DFT results

| Crystal | Symmetry | Case | Theory | Calculated band gap Eg [eV] |
|---|---|---|---|---|
| monoclinic ordered Zr0.5Ti0.5S1.75Se0.25 | Cm, no. 8 | at 4 GPa | DFT-r2SCAN | 0.00 |